Calculated properties

crystal & symmetry & system & theory & calculated VBM–CBM gap [eV] & experiment \\
\hline
tungsten trioxide (WO₃) & P4̄2₁m & -2.4% [001] uniaxial strain & DFT-HSE06 & 2.9 & WO3 (P21/c): band gap = 2.8 eV (n-type) \\
K₂CaPbBr₆ & Fm3̄m & - & B3LYP & 5.0 & - \\